Calculated properties

formula & symmetry & case & theory & cell volume per atom [A^3/atom] \\
\hline
RuPt2NiGe4 & Pm & -4.5% uniaxial strain along [010] & GGA-PBEsol & 15 \\
rhombohedral CuAlAsI & R3m, #160 & - & PBE+D3 & 24 \\